Compound  Space group  System  Method  Remark  Result
trigonal MoTiSi₂C₄  P3m1  -  DFT-PBEsol  -  calculated bandgap 0.00 eV
hexagonal boron nitride  P6̄m2  +2% axial strain in the [11̄00] direction  GFN1-xTB (tight binding)  doubtful  conduction-band effective mass 1.44 m_0
rhombohedral ordered Sn₀.₅Ge₀.₂₅Si₀.₂₅  R3̄m  biaxially strained by +2.4% in the (112̄0) plane, cell otherwise fixed  DFT-r2SCAN  -  mean distance to the closest neighbouring atom 2.649 angstrom; minimum distance from Sn to its nearest neighbors 2.665 angstrom; distance from tin to the furthest atom in its first coordination sphere 2.776 angstrom
tin monosulfide  -  freestanding sheet, at the lattice parameters of SnSe  DFT (LDA)  -  IP 5.12 eV
TiGaBr6  R-3  -  DFT-r2SCAN  -  cell length a 6.513 angstrom; c 17.60 angstrom; theoretical density 4.601 g/cc; mean distance to the closest neighbouring atom 2.551 angstrom
triclinic Al₅Ni₄  P1̄  -  DFT (LDA)  -  calculated bandgap 0.00 eV
triclinic ordered Zn₀.₅Mg₀.₅Se  P1  -  DFT-HSE06  -  theoretical density 4.162 g/cc; mean distance to the closest neighbouring atom 2.494 angstrom; cell length a 7.879 angstrom; b 7.888 angstrom; c 8.240 angstrom
As2Sb2STe5  -  sheet  DFT-HSE06  -  electron affinity χ 4.02 eV
tetragonal In₄ZnPd  P4/mmm  -  DFT (LDA)  without LO-TO splitting  highest-frequency Γ mode without LO–TO splitting 184 1/cm
orthorhombic Ni₅Pt₇  Pmm2  -  DFT-PBEsol  -  atomic volume 13.3 Å³/atom
tetragonal ordered Hf₀.₅Zr₀.₅O₂  I4₁/a  +0.5% isotropic strain within the (001) plane  HSE06@PBE  -  calculated minimum direct energy gap 6.251 eV
rhombohedral PtRuSr₈O₁₂  R3̄  -  MACE-MPA-0 (machine-learned potential)  -  lowest optical-branch frequency at the BZ center (negative for an imaginary mode) 74.23 1/cm
cubic NiCo₇  Fm3̄m  -  EAM (force field)  -  B_0 177 GPa
tetragonal Pd₉Cr₂Mg  I4/mmm  -  DFT-PBEsol  not the ground state  calculated bandgap 0.00 eV
orthorhombic CdErCsTe₃  Cmcm  -0.75% axial strain in the [001] direction  DFT-PBEsol  -  density of states N(E) averaged over approximately E_F ± 0.4 eV 0.852 states/eV per atom; spin polarisation near the Fermi level -74.38 %; largest local magnetic moment (spin contribution) 2.620 μB; strain energy per atom 0.280 meV atom⁻¹; uniaxial tensile stress (negative in compression) -0.365 GPa
monoclinic PtTa₅  C2/m  -  EAM (force field)  -  B_0 190 GPa